Crystal; Space group; Theory; Hf–neighbour distance averaged over the 10 closest atoms [angstrom]
ordered Hf2In0.5Ga0.5; C2/m; r²SCAN; 3.080